Calculated properties

crystal; symmetry; system; theory; remark; result
rhombohedral BaTiO3; R3m; vanadium at the barium position; HSE06; this charge state isn't settled; "minimum V–O interatomic distance in charge state 0 2.01 Å; off-center distance of the V dopant, charge state 0 1.10 Å; minimum V–O interatomic distance in charge state -3 2.04 Å; off-center distance of the V dopant, charge state -3 0.80 Å"
insertion channel of the gas-phase GeH2 + GeCl4 reaction leading to GeH2ClGeCl3; -; -; PW6B95-D3(BJ)//ωB97X-D3(BJ); -; ΔH_rxn at 298 K -198.9 kJ mol⁻¹
low-density amorphous structure of InGaZnO4 at 5.53 grams per cubic centimetre; -; "O atom (of a hydroxyl; neighbours Ga at 1.90 Å (which has 5 O), Zn at 2.10 Å (4 O), Zn at 2.13 Å (4 O); H at 0.993 Å; 0.99 Å from the defect) at interstitial H (charge +1; as a hydroxyl; nearest metals Ga at 2.3 Å, Zn at 2.4 Å, Zn at 2.5 Å, Zn at 2.5 Å and Ga at 2.9 Å)"; r²SCAN; "such values missed their lab check; a learned potential made the glass"; "¹⁷O quadrupolar coupling constant C_Q -5.22 MHz; EFG asymmetry parameter η 0.77"
an O vacancy in amorphous In-Ga-Zn oxide (In:Ga:Zn = 2:1:1); -; 171-atom sample no. 7; HISS + transition-state theory with r2SCAN prefactors; "a learned potential made the glass; not checked against measurements; corrected for the glass's own relaxation"; "log₁₀ D_eff (cm² s⁻¹) at 100 °C, accounting for trapping in charge state 0, with the Fermi level at the conduction-band minimum -21.4; log₁₀ D_eff (cm² s⁻¹) at 200 °C, accounting for trapping in charge state 0, with the Fermi level at the conduction-band minimum -17.0; log₁₀ D_eff (cm² s⁻¹) at 300 °C, accounting for trapping in charge state 0, with the Fermi level at the conduction-band minimum -14.1; log₁₀ D_eff (cm² s⁻¹) at 400 °C, accounting for trapping in charge state 0, with the Fermi level at the conduction-band minimum -12.2"
short-circuited TaN(111)/Pca2_1-Hf0.5Zr0.5O2(001)/TaN(111) heterostructure with each electrode terminated by its Ta plane; -; 8 cation planes thick, ordered alloy, rock-salt TaN strained to fit the film, abrupt single-domain model, polarization counted from cubic fluorite, with 1/2 O removed and 1/2 F added for each outermost cation at its top interface, at the bottom electrode; spin-polarized r2SCAN+rVV10 on geometries relaxed without spin; "the same calculation in r2SCAN+rVV10 missed its lab check; an electrode reconstructed; includes any change in the interface's bonding"; change in the interfacial barrier E_C − E_F on ferroelectric switching (P away from minus toward the electrode) -0.90 eV
amorphous indium gallium zinc oxide with an atomic ratio of In:Ga:Zn = 1:3:6; -; "O atom (bonded to 1 Ga and 3 Zn; 2.71 Å from the defect) at an O vacancy holding one H (charge -1; as H on metal; the missing O was bonded to 1 Ga and 3 Zn; nearest metals Ga at 1.8 Å, Zn at 2.0 Å, Zn at 2.0 Å, Zn at 2.6 Å and In at 3.3 Å)"; HSE06 on r2SCAN geometries; "such values missed their lab check; a learned potential made the glass; it may ionize in a larger cell; metals trap two of the electrons, and in HSE06 such forms are almost never as stable as charge +1"; ¹⁷O quadrupolar coupling constant C_Q -2.13 MHz
bare Ni(111); -; "Zn atom (in C2H5Zn; bonded to C, and to 3 Ni of the surface) of the adsorbed product of the step ZnEt2 → ZnEt* + Et*, coverage 1.20 per nm²"; RPBE ΔSCF on r2SCAN+rVV10 geometries; "its lab check passed, but had no case like this; its calibration, in a metal, may not carry over; the product may have lower forms"; Zn 2p3/2 binding energy (referenced to the Fermi level, calibrated to one measured line) 1020.99 eV
interstitial-type H defect near the boundary of non-crystalline Y2O3 on non-crystalline SiO2; -; 1.3 Å into the amorphous SiO2 from interface 1, bonded to 1 O at charge +1, bonded to 1 Si at charge -1, Fermi level at the VBM of amorphous Y2O3, against H2 molecules; HSE06; "one site in one model; includes a wider rearrangement of the stack; not converged with the cell's size; not checked against measurements"; ΔH_f (q = -1) 3.27 eV
adsorbate-free Ir(111); -; "band of the skeletal bend at N bonded to two C and two Ir (mixed with the skeletal bend at Ir bonded to 9 Ir and N; antisymmetric Ir-N stretch of N bonded to two C and two Ir; the 2nd highest in wavenumber of 3 such; one mode per cell) at the reacting site after the step Hf(NMe2)4 → Hf(NMe2)3* + NMe2*, 1.0 nm² cell"; PBEsol; "such values missed their lab check in r2SCAN+rVV10; the product may have lower forms"; wave number (harmonic) 417 cm^-1
O-vacancy defect in an a-In-W-O film composition of In:W = 5:1 (atomic); -; -; HSE06 (relaxed in HSE06); "a learned potential made the glass; not checked against measurements"; σ over sites of the lowest single-hop barrier for vacancy migration, charge +2 0.39 eV
adsorbate-free Al(111); -; "N atom (bonded to 2 C and Hf; one of 2 alike) of intact adsorbed Hf(NEtMe)4, coverage 0.69 per nm²"; r2SCAN ΔSCF on r2SCAN+rVV10 geometries; not checked against measurements; initial-state part of the N 1s shift (relative to N bonded to 2 C and Hf in gaseous Hf(NEtMe)4, after adding the adsorbate-free surface's work function) 1.54 eV
zinc-blende GaP; F-43m; Au on Ga's site, charge -2, atom: P with 3 Ga at 2.31 Å and 1 Au at 2.39 Å, 2.4 Å from the defect; PBEsol ΔSCF on r2SCAN geometries; "such values missed their lab check, which had only other elements; one k-point can split like atoms by about 0.3 eV"; binding-energy shift of the P 2p photoemission peak from its position in the defect-free material -0.88 eV
a 6-atom W cluster on bare NiAl(110); -; lowest flat-lying form; r2SCAN+rVV10; -; "min. d(W–W), intracluster 2.33 Å; nearest-neighbour distance to surface Ni 2.49 Å; net Bader charge of the cluster -1.58 e; cluster net spin magnetic moment from Hirshfeld analysis 0.9 Bohr magnetons; E_adh (vs. isolated cluster at its as-adsorbed geometry, positive if bound) 15.98 eV"
Gd-doped antipolar orthorhombic Pbca HfO2 with 12.5% Gd on the cation sites and 3.12% charge-compensating O vacancies on the O sites; -; clamped to the polar phase's (001) plane at 0% biaxial strain, in its own lowest orientation, one quasi-random Hf28Gd4O62 cell; r2SCAN+rVV10; not checked against measurements; "shortest lattice parameter of the pseudocubic cell 5.065 Å; second-longest pseudocubic lattice parameter 5.112 Å; long-axis lattice parameter of the pseudocubic cell 5.256 Å"
short-circuited TiN(111)/Pca2_1-Hf0.5Zr0.5O2(001)/TiN(111) heterostructure with each electrode terminated by its Ti plane; -; 8 cation planes thick, ordered alloy, rock-salt TiN strained to fit the film, single domain, polarization counted from cubic fluorite; r2SCAN+rVV10; not checked against measurements; "minimum in-plane principal strain applied to the electrode to match the film (positive for tension) 1.2 %; upper principal value of the electrode's lattice-mismatch strain when fitted to the film (positive if stretched) 1.4 %"
dangling bond on an N atom bonded to two Si and one Ga, near Si3N4/polar-Al0.25Ga0.75N interfaces; -; 1.1 Å into the amorphous Si3N4 from interface 1, the metal face, (0001), of Al0.25Ga0.75N against Si3N4, total charge 0, reaction: N• + H2 → N-H + H; LC-ωPBE; "one path at one site in one model; not checked against measurements"; E(separated products) − E(separated reactants) 0.13 eV
Si3 Ti5; P63/mcm; one Cl atom captured by the Ti monovacancy, the lowest of the inequivalent Ti sites, Cl next to 5 Ti, including the vacancy's formation, Cl taken from Cl2 gas, removed Ti referred to the pure element; RPBE on rescaled r2SCAN geometries; "not checked against measurements; a site further from the vacancy may bind it more"; "heat of solution without zero-point correction 1.54 eV; energy of dissolution (r2SCAN ZPVE included) 1.58 eV"
Hf1 O2; Pca21; defect pair of titanium at the hafnium position and carbon at the oxygen position, charge +1, spin 1/2, on the O site with 3 Hf at a mean 2.10 Å, about C1 symmetry, nucleus: Ti with 6 O at 1.92 to 2.20 Å and 1 C at 1.94 Å, part of the defect, 1.94 Å from the atom with the most spin; PBEsol on HSE06 geometries; "transition-metal guests' couplings missed their lab check; this charge is never the stable one; much of the isotropic part may be the PAW potential's error; the electron may be partly the host's own; the orbital term is left out, and may be large"; ⁴⁷Ti isotropic hyperfine coupling constant 6.53 MHz
In-O bond breaking by F⁻(aq) in In2O3 modeled as an InF2(H2O)-OIn(OH)2(H2O) cluster; -; 3 further explicit waters, etchant at 1 mol/L, a path on which the metal first binds the new group; ωB97M-V/C-PCM//B3LYP-D4; "this method missed its lab check; the metal has fewer neighbors than in many solids, so may react far more easily than its film; the metal may hold too few waters; ωB97M-V's barriers on metals are below measured ones; forms with a further bridge, which can be much lower, were left out"; log10 of the pseudo-first-order Eyring rate constant per bond in s⁻¹ at 25 °C and 1 mol/L etchant 2.4
zinc-blende InP; F-43m; Se on P's site next to a vacancy of P, charge +1, spin 1/2, about C1 symmetry, nucleus: P with 4 In at 2.55 to 2.56 Å, 2.56 Å from the atom with the most spin; HSE06; this charge is never the stable one; "site spin magnetisation (Voronoi-cell integration) 0.052 electrons; net s-electron spin within the atom's projector augmented-wave sphere 0.005 electrons; spin-up minus spin-down p occupation in the atom's PAW sphere 0.024 electrons; atomic d spin population ρ_d (PAW sphere) 0.001 electrons"
H at an interstitial site in amorphous In-Hf-Zn oxide (In:Hf:Zn = 3:1:2 at. ratio); -; 145-atom sample no. 6, Fermi level at the conduction band minimum, against ½H2; DD-PBE0; "a learned potential made the glass; not checked against measurements; includes a lasting rearrangement of the glass"; formation energy of a hydroxyl with two nearby trapped electrons at the most stable site in charge state -1 -1.16 eV
lone S ad-atom on Ag(100); -; -; r2SCAN+rVV10; this method missed its lab check on barriers; hopping barrier along the easiest diffusion direction 0.831 eV
amorphous indium gallium zinc oxide with an atomic ratio of In:Ga:Zn = 4:2:3; -; "Zn atom (bonded to 4 O; 2.69 Å from the defect) at an O vacancy holding one H (charge -1; as H on metal; the missing O was bonded to 2 In and 2 Zn; nearest metals In at 1.7 Å, In at 2.1 Å, Zn at 2.3 Å, Zn at 2.3 Å and In at 3.2 Å)"; HSE06 on r2SCAN geometries; "such values missed their lab check; a learned potential made the glass; metals trap two of the electrons, and in HSE06 such forms are almost never as stable as charge +1"; C_Q (e²qQ/h) of ⁶⁷Zn 26.8 MHz
amorphous Ga-Zn oxide (Ga:Zn = 1:2); -; "O atom (bonded to 5 Zn; to 4 Zn without the defect; 2.90 Å from the defect) at interstitial H (charge -1; as H on metal; nearest metals Zn at 1.6 Å, Zn at 2.0 Å, Zn at 2.4 Å, Ga at 2.5 Å and Ga at 2.9 Å)"; r²SCAN; "such values missed their lab check; a learned potential made the glass; usually not the lowest form at this charge; includes a lasting rearrangement of the glass"; "¹⁷O quadrupolar coupling constant C_Q -1.07 MHz; EFG asymmetry parameter η 0.84"
CdTe; F-43m; interstitial Ag at the perfect screw dislocation, Burgers vector 1/2⟨110⟩, line along ⟨110⟩, core structure: shuffle set, in the middle of a six-membered ring, one defect per 18.5 Å of line; dielectric-dependent r2SCAN hybrid on r2SCAN geometries; "the same calculation in r2SCAN missed its lab check in Si; the core shifts or is rebuilt, so it depends on the defects' spacing"; defect–dislocation interaction energy at defect charge q = +1, with attraction counted as positive 0.62 eV
Ru1 Ti1; Pm-3m; osmium at the ruthenium position; r²SCAN; -; "partial charge on osmium from Bader analysis -1.82 e; local magnetic moment on Os 0 Bohr magnetons; relaxation volume 0.5 Å³; shortest Os-Ti interatomic distance 2.66 Å; shortest Os-Ru interatomic distance 3.07 Å"
3C-SiC; F-43m; platinum at the silicon position, net spin 1 μB at charge +1 and 2 μB at charge 0; DD-r2SCAN; "the spin is unsure; the carrier changes its orbital on the way; such barriers missed their lab check, and real ones can be far lower"; "electron capture barrier from Marcus theory (initial charge state +1) 0.81 eV; nonradiative hole capture barrier in the Marcus approximation, charge state 0 before capture 0.92 eV"
gaseous CrF; -; name: chromium monofluoride; binary-encounter-Bethe (BEB) theory on G0W0 levels//ωB97X-D3(BJ); not checked against measurements; "total ionization cross section at an incident electron energy of 50 eV 5.21 Å²; total ionization cross section at an incident electron energy of 70 eV 5.71 Å²; total ionization cross section at an incident electron energy of 100 eV 5.86 Å²; total ionization cross section at an incident electron energy of 200 eV 5.19 Å²; total ionization cross section at an incident electron energy of 500 eV 3.39 Å²; total ionization cross section at an incident electron energy of 1000 eV 2.15 Å²"
amorphous indium gallium zinc oxide with an atomic ratio of In:Ga:Zn = 10:1:1; -; "O atom (bonded to 4 In; 3.68 Å from the defect) at an O vacancy (charge +2; the missing O was bonded to 4 In; nearest metals In at 2.1 Å, In at 2.4 Å, In at 2.4 Å, In at 2.7 Å and In at 3.6 Å)"; r²SCAN; "such values missed their lab check; a learned potential made the glass"; "¹⁷O quadrupolar coupling constant C_Q 2.18 MHz; EFG asymmetry parameter η 0.52"
the aqueous cleavage of the Si-Si bond of SiF3-SiH2PH2 (a cluster model of phosphorus-doped silicon) by HF; -; 3 further explicit waters, etchant at 1 mol/L, associative path; B3LYP-D4/C-PCM; this method missed its lab check; free energy difference at 25 °C between the two points that fix the ωB97M-V barrier (upper minus lower) 131.5 kJ mol⁻¹
a single Zr adatom on Mo(100); -; -; r2SCAN+rVV10; "this method missed its lab check on barriers; the slab's magnetism may be an artefact"; hopping barrier along the easiest diffusion direction 0.717 eV
amorphous In-Ga-Zn oxide (In:Ga:Zn = 2:3:1); -; "O atom (bonded to 1 Ga and 2 Zn; 3.79 Å from the defect) at an O vacancy holding one H (charge +1; as H on metal; the missing O was bonded to 2 Ga and 1 Zn; nearest metals Ga at 1.7 Å, Ga at 1.7 Å, Zn at 2.6 Å, Ga at 3.5 Å and Zn at 3.5 Å)"; HSE06 on r2SCAN geometries; "such values missed their lab check; a learned potential made the glass; includes a lasting rearrangement of the glass"; ¹⁷O quadrupolar coupling constant C_Q -3.13 MHz